| Crystal | System | Theory | Remark | Result |
|---|---|---|---|---|
| model SiOCH: methylated a-SiO2, 2.8 Si-CH3 nm⁻², 1.4 OH nm⁻² | reaction C6H15OSi* + H* → C6H16OSi at a full inhibitor layer of (tert-butyl)(dimethylamino)dimethylsilane (bound by SiMe2(tBu)(NMe2) + H* → SiC6H15* + C2H7N; 0.7 per nm²), 1.45 nm² cell | rev-vdW-DF2//r2SCAN+rVV10 | r2SCAN+rVV10 missed its lab check on layers' densities and losses; from a constrained structure, not a true saddle; one patch of a glass that a learned potential made; the products lie above the transition state; the saddle may be that of another motion; the slab may have a lower form | barrier height 5.31 eV |
| pristine (-111) facet of monoclinic-phase ZrO2 | etch step CH2F2(g) → CH2F (on 1 O) + F (on 1 Zr) (CH2F2 breaking its C-F bond), 1.33 nm² cell | rev-vdW-DF2//r2SCAN+rVV10 | not checked against measurements | E(TS) − E(adsorbed reactants) 1.29 eV; ΔE‡ measured from the separated reactants 0.63 eV; ΔE‡_rev 2.57 eV; overall E_a (max. rise from any state to a later state) 1.29 eV |
| β-Si3N4(0001) with 6.0 OH and 6.0 NH per nm², carrying the product of O-H* + MoCl5 → O-MoCl4* + HCl | reaction MoCl4* + H2 → MoHCl3* + HCl, 1.50 nm² cell | optB88-vdW//r2SCAN+rVV10 | not checked against measurements; the precursor's own reaction is doubtful; the slab has a lower form | E_TS − E_IS, with the adsorbed state as initial state (IS) 1.09 eV; transition-state energy referenced to the reactants at infinite separation 1.05 eV; final-state energy with products adsorbed, relative to reactants at infinite separation 0.68 eV; energy of the separated products relative to the separated reactants 1.06 eV; ΔE_des (gaseous product) 0.39 eV |
| silicon (100)-(2×1) with a single chlorine on each dimer atom | etch step (*Ge)2SiCl2 + HCl(g) → (*Ge)SiCl3 + *GeH (HCl breaking the Si-Ge back bond; once the site has reacted with 1 Cl2; Ge in place of two of the site's Si neighbours), 1.18 nm² cell | RPBE//r2SCAN+rVV10 | r2SCAN+rVV10 missed its lab check on barriers; a lower path may exist; includes the strain of a crowded layer | forward activation barrier starting from the adsorbed reactant 2.25 eV; energy of the TS referenced to the separated reactants 2.34 eV; backward reaction barrier 1.67 eV; effective barrier, defined as the largest rise from any state to a later state 2.34 eV |
| a-HfO2 slab with 6.7 surface OH per nm² | reaction O-H* + Hf(NEtMe)4 → O-Hf(NEtMe)3* + HNEtMe (Hf(NEtMe)4 = tetrakis(ethylmethylamido)hafnium) at a full inhibitor layer of bis(dimethylamino)dimethylsilane (bound by SiMe2(NMe2)2 + H* → SiC4H12N* + C2H7N; 1.7 per nm²), less one molecule per cell,, 1.19 nm² cell | r2SCAN+rVV10 | not checked against measurements; crowded by its periodic images; one patch of a glass that a learned potential made; other bonds change too | E_TS − E_IS, with the adsorbed state as initial state (IS) 0.03 eV |
| otherwise clean Al0.25Ga0.75N(10-10) | reaction NH3(g) + CH3* → NH2* + CH4(g) (exchange with a surface group; the molecule's H atom bonds to the surface group's C atom, and the rest of the molecule stays on the surface) at a surface Ga atom, a neighbouring N bears H, 1.29 nm² cell | ωB97M-V//r2SCAN+rVV10 | not checked against measurements; a higher saddle may lie on the way; one random arrangement of the alloy; the barrier may be largely the molecule's release from another site; the saddle covers only a later part of the step | surface reaction barrier from the adsorbed reactant, E_act 1.66 eV; apparent barrier referenced to separated reactants 0.00 eV; ΔE‡_rev (adsorbed products) 0.74 eV |
| TiN(111) with a full monolayer of O at the next-layer N lattice sites and 1/3 ML H bonded to O | reaction Ru(tmm)(CO)3 → Ru(tmm)(CO)2* + CO (Ru(tmm)(CO)3 = tricarbonyl(trimethylenemethane)ruthenium), 0.93 nm² cell | rev-vdW-DF2//r2SCAN+rVV10 | r2SCAN+rVV10 missed its lab check on barriers; a structure isn't fully relaxed; an approximate top, which may be no true saddle | E_TS − E_IS, with the adsorbed state as initial state (IS) 1.80 eV; transition-state energy referenced to the reactants at infinite separation 1.20 eV |
| clean Si(001)-(2×1) with a top layer of Ge | reaction In (second layer) + Ge (top layer) → In (top layer) + Ge (second layer) (direct exchange between the top two layers; the two bonded atoms swap places directly, with no adatom or vacancy to help), 2.36 nm² cell | r2SCAN+rVV10 | not checked against measurements | forward activation energy 0.77 eV; backward reaction barrier 1.48 eV |
| H/4H-SiC(0001) at a coverage of one H on every surface Si site | etch step (*C)3SiH + HCl(g) → (*C)2SiHCl + *CH (HCl breaking the Si-C back bond), 0.98 nm² cell | r2SCAN+rVV10 | this method missed its lab check on barriers; on the hexagonally stacked one of this polytype's two terraces | E(TS) − E(adsorbed reactants) 2.67 eV; ΔE‡ measured from the separated reactants 2.55 eV; ΔE‡_rev 1.45 eV; overall E_a (max. rise from any state to a later state) 2.67 eV |
| H-covered Ge(110) | reaction SiHCl3(g) + H* → SiHCl2* + HCl(g) (exchange with a surface group; the two bonds swap partners) at a surface Ge atom, 1.36 nm² cell | rev-vdW-DF2//r2SCAN+rVV10 | not checked against measurements | surface reaction barrier from the adsorbed reactant, E_act 2.04 eV; apparent barrier referenced to separated reactants 1.78 eV; ΔE‡_rev (adsorbed products) 1.44 eV; overall kinetic barrier for reaction and desorption (largest cumulative climb between any state and a later one) 2.04 eV |
| (10-10)-oriented GaN with an otherwise clean surface and −3.0% in-plane biaxial strain | reaction NH3(g) + CH3* → NH2* + CH4(g) (exchange with a surface group; the molecule's H atom bonds to the surface group's C atom, and the rest of the molecule stays on the surface) at a surface Ga atom, a neighbouring N bears H, 1.24 nm² cell | ωB97M-V//r2SCAN+rVV10 | not checked against measurements | surface reaction barrier from the adsorbed reactant, E_act 1.75 eV; apparent barrier referenced to separated reactants 0.01 eV; ΔE‡_rev (adsorbed products) 1.03 eV |
| pristine W(110) | reaction C6H13S* → C6H12 + SH* at a full inhibitor layer of hexanethiol (bound by HexSH → C6H13S* + ½ H2; 6.1 per nm²), 1.48 nm² cell | optB88-vdW//r2SCAN+rVV10 | r2SCAN+rVV10 missed its lab check on layers' densities and losses; the reference surface relaxed to a lower form; the saddle may be that of another motion | barrier height 1.78 eV |